Calculated properties

crystal; space group; functional; remark; result; experimental value
lanthanum orthoantimonate (LaSbO4); P21/c; r2SCAN+rVV10; -; net magnetization 0.00 μB per atom; -
InFeRh2(331) surface; Fm-3m; r²SCAN; -; electron work function 4.35 eV; -
YbTm2S4; Pnma; r²SCAN; -; atomic volume 22.4 Å^3/atom; -
Mo19O48; P2; r2SCAN+U; -; E_form -1.92 eV per atom; -
CdHgCs4AsP; R3m; r²SCAN; -; atomic volume 41.9 Å^3/atom; -
Zn3Mn2V5; Pmm2; r²SCAN; the magnetic order is undecided; net magnetization 0.04 μB per atom; -
copper oxysulfate (Cu2O(SO4)); C2/c; HSE; -; E_form -1.04 eV per atom; Cu2O(SO4) (C2/m): formation enthalpy = -223.8 kcal/mol, or -1.213 eV/atom (single crystal, 298 K)
In7Si; Pm; r²SCAN; -; calculated band-gap energy 0.00 eV; -
tetragonal Rh2CuO4; -; r2SCAN+U; -; B0 172 GPa; -
AgZn2InS4; P-3m1; r2SCANh; -; atomic volume 20.7 Å^3/atom; -
Sn2Pb(312) surface; C2/m; r²SCAN; -; electron work function 3.97 eV; -
Mo2V; C2/m; r²SCAN; -; net magnetization 0.00 μB per atom; -
Li5SbTe; I41md; HSE; -; "calculated smallest valence-to-conduction band separation at the same k-point 1.90 eV; calculated band-gap energy (incl. SOC) 1.66 eV"; -
Sc4Si3; P1; r²SCAN; -; atomic volume 19.4 Å^3/atom; -
Cu8O5; Pmmm; the learned potential PET-MAD, at its own relaxed structure and not DFT's; -; "mean atomic volume of the MLFF-optimized structure 10.86 Å^3/atom; MLFF-predicted E_form after MLFF relaxation -0.529 eV per atom; formation energy with respect to competing phases, with relaxations and energies from the same ML interatomic potential 35 meV per atom"; -
Cs3SiH3I2; P3m1; r²SCAN; -; "calculated density 3.81 g/cm3; ΔE vs. competing phases 42 meV per atom; cohesive energy (E_coh) 2.70 eV per atom"; -